DFT results

When Ta on Ge's site in diamond-cubic Ge (space group Fd-3m) (charge -1, 2 unpaired electrons) is calculated with PBEsol (remark: from a small supercell, whose images affect the defect strongly), the d_Ta–Ge (4 nearest Ge) is 2.51 Å.